Computed values

Calculations on GeSi3O8 (space group P312) with SevenNet-0+D3(BJ) (machine-learned potential) yield an E_form of -2.53 eV per atom.